First-principles data

With HSE06 on r2SCAN geometries, we obtain for an O atom (bonded to 4 In; 2.86 Å from the defect) at an O vacancy holding one H (charge -1; as H on metal; the missing O was bonded to 2 In and 2 Ga; nearest metals Ga at 2.0 Å, In at 2.2 Å, In at 2.4 Å, Ga at 2.5 Å and Ga at 3.3 Å) in amorphous ternary oxide containing indium and gallium in a mole ratio of 3 to 1 (remark: such values missed their lab check; a learned potential made the glass; it may ionize in a larger cell; metals trap two of the electrons, and in HSE06 such forms are almost never as stable as charge +1; includes a lasting rearrangement of the glass; the sign means little, as η is near 1) a NQCC C_Q for ¹⁷O of -1.04 MHz.
Calculations on an O atom (bonded to 1 In, 1 Ga and 1 Zn; 3.47 Å from the defect) at interstitial H (charge -1; as H on metal; nearest metals Ga at 1.6 Å, Zn at 3.1 Å, Zn at 3.2 Å, Ga at 3.2 Å and Zn at 3.3 Å) in InGaZnO4 (amorphous, low density, 5.24 g/cm³) with DFT (r2SCAN) (remark: such values missed their lab check; a learned potential made the glass; usually not the lowest form at this charge) yield a NQCC C_Q for ¹⁷O of 5.40 MHz and an asymmetry parameter of the nuclear quadrupole interaction of 0.61.
Calculations on an O atom (bonded to 3 Ga; 2.40 Å from the defect) at an O vacancy holding two H (charge 0; as two H on metals; the missing O was bonded to 3 Ga; nearest metals Ga at 1.6 Å, Ga at 1.8 Å, Ga at 2.7 Å, Ga at 2.8 Å and Ga at 3.4 Å) in Ga2O3 with an amorphous structure with LAK on r2SCAN geometries (remark: such values missed their lab check; a learned potential made the glass) yield a NQCC C_Q for ¹⁷O of 5.43 MHz.
With DFT (r2SCAN), we obtain for an O atom (bonded to 2 In and 1 Ga; 3.68 Å from the defect) at interstitial H (charge +1; as a hydroxyl; nearest metals Ga at 2.4 Å, Ga at 2.6 Å, In at 2.6 Å, Ga at 2.8 Å and Ga at 2.9 Å) in amorphous multicomponent oxide with In, Ga and Zn cations in a mole ratio of 1:4:1 (remark: such values missed their lab check; a learned potential made the glass; includes a lasting rearrangement of the glass) a NQCC C_Q for ¹⁷O of 4.95 MHz and an asymmetry parameter of the nuclear quadrupole interaction of 0.58.
With HSE06 on r2SCAN geometries, we obtain for an O atom (bonded to 3 In and 1 Zn; 3.78 Å from the defect) at an O vacancy (charge 0; the missing O was bonded to 3 In; nearest metals In at 1.8 Å, In at 1.9 Å, In at 2.7 Å, Zn at 3.0 Å and Zn at 3.3 Å) in amorphous ternary oxide containing indium and zinc in a mole ratio of 1 to 1 (remark: such values missed their lab check; a learned potential made the glass) a NQCC C_Q for ¹⁷O of -2.66 MHz.
Calculations on an O atom (bonded to 1 In and 2 Zn; to 1 In and 3 Zn without the defect; 2.75 Å from the defect) at interstitial H (charge -1; as H on metal; nearest metals Zn at 1.7 Å, In at 1.8 Å, Zn at 2.6 Å, Zn at 3.1 Å and Ga at 3.2 Å) in amorphous multicomponent oxide with In, Ga and Zn cations in a mole ratio of 5:1:3 with DFT (r2SCAN) (remark: such values missed their lab check; a learned potential made the glass; usually not the lowest form at this charge) yield a NQCC C_Q for ¹⁷O of 1.31 MHz and an asymmetry parameter of the nuclear quadrupole interaction of 0.85.
With HSE06 on r2SCAN geometries, we obtain for an O atom (bonded to 3 In and 1 Zn at 2.05 to 2.24 Å) in amorphous multicomponent oxide with In, Ga and Zn cations in a mole ratio of 2:1:1 (defect-free, melt-quenched sample 2) (remark: such values missed their lab check; a learned potential made the glass) a NQCC C_Q for ¹⁷O of -2.62 MHz.
With DFT (r2SCAN), we obtain for an O atom (bonded to 1 In, 1 Ga and 2 Zn; 3.08 Å from the defect) at an O vacancy (charge +2; the missing O was bonded to 2 In, 1 Ga and 1 Zn; nearest metals Ga at 2.0 Å, In at 2.1 Å, In at 2.5 Å, Zn at 2.6 Å and Zn at 3.2 Å) in amorphous multicomponent oxide with In, Ga and Zn cations in a mole ratio of 4:2:3 (remark: such values missed their lab check; a learned potential made the glass) a NQCC C_Q for ¹⁷O of 3.13 MHz and an asymmetry parameter of the nuclear quadrupole interaction of 0.22.
With DFT (r2SCAN), we obtain for an O atom (bonded to 2 In and 1 Zn; to 3 In and 1 Zn without the defect; 1.49 Å from the defect) at an O vacancy holding two H (charge +2; as one H on metal and a hydroxyl; the missing O was bonded to 3 In and 1 Zn; nearest metals In at 1.9 Å, In at 2.3 Å, Zn at 2.6 Å, In at 2.8 Å and In at 3.4 Å) in amorphous multicomponent oxide with In, Ga and Zn cations in a mole ratio of 10:1:1 (remark: such values missed their lab check; a learned potential made the glass) a NQCC C_Q for ¹⁷O of 2.68 MHz and an asymmetry parameter of the nuclear quadrupole interaction of 0.24.
With HSE06 on r2SCAN geometries, we obtain for an O atom (bonded to 4 In; 3.40 Å from the defect) at interstitial H (charge +1; as a hydroxyl; nearest metals Ga at 2.5 Å, In at 2.5 Å, In at 2.5 Å, Zn at 2.7 Å and In at 3.3 Å) in amorphous multicomponent oxide with In, Ga and Zn cations in a mole ratio of 4:1:1 (remark: such values missed their lab check; a learned potential made the glass; the sign means little, as η is near 1) a NQCC C_Q for ¹⁷O of -2.46 MHz.
With DFT (r2SCAN), we obtain for an O atom (bonded to 2 In and 2 Ga at 1.92 to 2.32 Å) in amorphous ternary oxide containing indium and gallium in a mole ratio of 1 to 1 (defect-free, melt-quenched sample 1) (remark: such values missed their lab check; a learned potential made the glass) a NQCC C_Q for ¹⁷O of 3.52 MHz and an asymmetry parameter of the nuclear quadrupole interaction of 0.27.
With DFT (r2SCAN), we obtain for an O atom (bonded to 3 In; 2.60 Å from the defect) at interstitial H (charge -1; as H on metal; nearest metals In at 1.9 Å, In at 2.0 Å, In at 2.9 Å, In at 3.0 Å and In at 3.2 Å) in In2O3 with an amorphous structure (remark: such values missed their lab check; a learned potential made the glass; usually not the lowest form at this charge) a NQCC C_Q for ¹⁷O of 5.41 MHz and an asymmetry parameter of the nuclear quadrupole interaction of 0.81.
Calculations on an O atom (bonded to 3 In; 3.34 Å from the defect) at an O vacancy (charge 0; the missing O was bonded to 3 In; nearest metals In at 1.7 Å, In at 1.8 Å, In at 2.8 Å, In at 3.3 Å and In at 3.7 Å) in amorphous ternary oxide containing indium and zinc in a mole ratio of 2 to 1 with HSE06 on r2SCAN geometries (remark: such values missed their lab check; a learned potential made the glass) yield a NQCC C_Q for ¹⁷O of 4.98 MHz.
Calculations on an O atom (neighbours Zn at 1.97 Å (which has 4 O), In at 2.06 Å (4 O), In at 2.08 Å (5 O); 2.55 Å from the defect) at interstitial H (charge -1; as H on metal; nearest metals Ga at 1.5 Å, Zn at 2.5 Å, In at 2.5 Å, Ga at 3.0 Å and Zn at 3.4 Å) in amorphous multicomponent oxide with In, Ga and Zn cations in a mole ratio of 1:3:2 with DFT (r2SCAN) (remark: such values missed their lab check; a learned potential made the glass; usually not the lowest form at this charge) yield a NQCC C_Q for ¹⁷O of 5.06 MHz and an asymmetry parameter of the nuclear quadrupole interaction of 0.19.
Calculations on an O atom (bonded to 3 In; 3.39 Å from the defect) at an O vacancy holding one H (charge -1; as H on metal; the missing O was bonded to 4 In; nearest metals In at 1.9 Å, In at 2.0 Å, In at 2.3 Å, In at 2.3 Å and Ga at 3.5 Å) in amorphous multicomponent oxide with In, Ga and Zn cations in a mole ratio of 3:1:2 with LAK on r2SCAN geometries (remark: such values missed their lab check; a learned potential made the glass; metals trap two of the electrons, and in HSE06 such forms are almost never as stable as charge +1) yield a NQCC C_Q for ¹⁷O of 5.41 MHz.
Calculations on an O atom (bonded to 1 In and 3 Zn; 3.87 Å from the defect) at interstitial H (charge -1; as a hydroxyl; nearest metals Ga at 2.4 Å, Zn at 2.5 Å, Zn at 2.6 Å, Ga at 2.8 Å and Ga at 3.0 Å) in amorphous multicomponent oxide with In, Ga and Zn cations in a mole ratio of 1:1:4 with HSE06 on r2SCAN geometries (remark: such values missed their lab check; a learned potential made the glass; it may ionize in a larger cell; metals trap two of the electrons, and in HSE06 such forms are almost never as stable as charge +1) yield a NQCC C_Q for ¹⁷O of 1.77 MHz.
With HSE06 on r2SCAN geometries, we obtain for an O atom (bonded to 4 Zn; 3.32 Å from the defect) at an O vacancy holding one H (charge +1; as H on metal; the missing O was bonded to 1 Ga and 2 Zn; nearest metals Zn at 1.7 Å, Zn at 1.8 Å, Ga at 2.6 Å, Zn at 3.1 Å and Ga at 3.2 Å) in amorphous In-Ga-Zn oxide (In:Ga:Zn = 1:1:2) (remark: such values missed their lab check; a learned potential made the glass) a NQCC C_Q for ¹⁷O of -1.47 MHz.
Calculations on an O atom (bonded to 1 Ga and 2 Zn at 1.79 to 1.95 Å) in amorphous multicomponent oxide with In, Ga and Zn cations in a mole ratio of 1:3:6 (defect-free, melt-quenched sample 2) with HSE06 on r2SCAN geometries (remark: such values missed their lab check; a learned potential made the glass; the sign means little, as η is near 1) yield a NQCC C_Q for ¹⁷O of 4.33 MHz.
With DFT (r2SCAN), we obtain for an O atom (bonded to 1 In, 1 Ga and 2 Zn at 1.89 to 2.24 Å) in amorphous multicomponent oxide with In, Ga and Zn cations in a mole ratio of 2:2:1 (defect-free, melt-quenched sample 3) (remark: such values missed their lab check; a learned potential made the glass) a NQCC C_Q for ¹⁷O of -2.62 MHz and an asymmetry parameter of the nuclear quadrupole interaction of 0.63.
With HSE06 on r2SCAN geometries, we obtain for an O atom (of a hydroxyl; neighbours Zn at 1.94 Å (which has 4 O), Zn at 2.08 Å (4 O), Zn at 2.12 Å (4 O); H at 0.967 Å; 0.97 Å from the defect) at interstitial H (charge +1; as a hydroxyl; nearest metals Zn at 2.4 Å, Zn at 2.6 Å, Zn at 2.6 Å, Zn at 2.6 Å and Zn at 2.7 Å) in amorphous ternary oxide containing gallium and zinc in a mole ratio of 1 to 5 (remark: such values missed their lab check; a learned potential made the glass) a NQCC C_Q for ¹⁷O of -6.49 MHz and an asymmetry parameter of the nuclear quadrupole interaction of 0.63.
Calculations on an O atom (bonded to 3 In and 1 Ga at 1.90 to 2.36 Å) in amorphous In-Ga-Zn oxide (In:Ga:Zn = 3:1:1) (defect-free, quenched sample 4) with HSE06 on r2SCAN geometries (remark: such values missed their lab check; a learned potential made the glass) yield a NQCC C_Q for ¹⁷O of -2.10 MHz.
With DFT (r2SCAN), we obtain for an O atom (bonded to 3 In and 1 Zn; 2.83 Å from the defect) at an O vacancy (charge +2; the missing O was bonded to 2 In and 2 Zn; nearest metals Zn at 2.5 Å, Zn at 2.5 Å, In at 2.5 Å, In at 3.0 Å and Zn at 3.1 Å) in amorphous multicomponent oxide with In, Ga and Zn cations in a mole ratio of 2:1:3 (remark: such values missed their lab check; a learned potential made the glass) a NQCC C_Q for ¹⁷O of -2.75 MHz and an asymmetry parameter of the nuclear quadrupole interaction of 0.74.
With DFT (r2SCAN), we obtain for an O atom (bonded to 1 In and 3 Zn; 2.85 Å from the defect) at interstitial H (charge +1; as a hydroxyl; nearest metals Zn at 2.3 Å, In at 2.7 Å, Zn at 2.7 Å, Zn at 2.8 Å and In at 2.8 Å) in amorphous ternary oxide containing indium and zinc in a mole ratio of 1 to 3 (remark: such values missed their lab check; a learned potential made the glass) a NQCC C_Q for ¹⁷O of -3.46 MHz and an asymmetry parameter of the nuclear quadrupole interaction of 0.05.